When amorphous In-Ga oxide (In:Ga = 1:2) is calculated with r2SCAN meta-GGA (remark: a learned potential made the glass), the fraction of O with CN = 2 is 1 %, the fraction of O with CN = 3 is 75 % and the fraction of O with CN = 4 is 24 %.

We ran r2SCAN meta-GGA on amorphous oxide of indium, gallium and zinc, metal atomic ratio 2:1:1 (remark: a learned potential made the glass) and found that its fraction of O with CN = 2 is 0 %, its fraction of O with CN = 3 is 46 %, its fraction of O with CN = 4 is 54 % and its fraction of O with CN = 5 is 1 %.